DFT results

crystal  symmetry  system  functional  remark  result
TaNi₂Be  P6₃/mmc  (11-23)-oriented surface, nonmagnetic calculation  PBEsol  -  surface energy 2.90 J/m2
LiBa6CaLa6NiW6O36  P1  -  r2SCAN+U+rVV10  -  volume 13.5 Å³/atom
LiLa₇Ta₇IO₃₂  P1  -  r2SCANh  -  density 7.38 g/cm³; energy above competing phases 15 meV/atom
Cu₁₁O₃  Cmme  -  r²SCAN  -  density 7.24 g/cm³; energy above competing phases 54 meV/atom; cohesive energy 3.94 eV/atom; states at Fermi level 0.14 per eV per atom
Zr₄CoNi₃Ge₄  P-43m  -  r²SCAN  -  volume 16.8 Å³/atom
GdTa₃O₉  P2₁/m  -  r²SCAN  the magnetic order is undecided  net magnetic moment 0.00 μB/atom
B2 RhZn  -  -  r²SCAN  -  volume 13.3 Å³/atom
AgAlGeS₄  Pc  -  HSE06  -  volume 22.8 Å³/atom